monoclinic HfO2 [P21/c], Ir on Hf's site, charge 0, spin 1/2, about C1 symmetry, nucleus: Hf with 7 O at 2.04 to 2.22 Å, 3.18 Å from the atom with the most spin
functional: DD-PBE0 on HSE06 geometries
remark: hardly checked against measurements for such a metal; the isotropic part lacks core polarization
isotropic ¹⁷⁷Hf hyperfine coupling a: 20.7 MHz
axial ¹⁷⁷Hf hyperfine coupling b (A∥ = a + 2b): 1.10 MHz